First-principles data

compound & symmetry & method & splitting of the top two valence bands [eV] \\
\hline
K2CdSnBr6 & R3 & r2SCAN+rVV10 & 1.27 \\
HfK₂O₈P₂ & P3̄ & r2SCAN & 0.00 \\
Br₃Cl₆Cs₃Sb₂ & P3̄m1 & r2SCAN+rVV10 & 1.44 \\
zinc hexathiohypodiphosphate & R3̄ & r2SCAN+rVV10 & 0.35 \\